DFT results

potassium tantalate in Pm$\bar{3}$m was studied in PBE, where its v$_L$ equals 7.18 km/s, its transverse sound velocity v$_t$ equals 4.24 km/s and its Debye temperature equals 590 K. Experiment gives it a Debye temperature of 594 K (cubic perovskite, from elastic constants).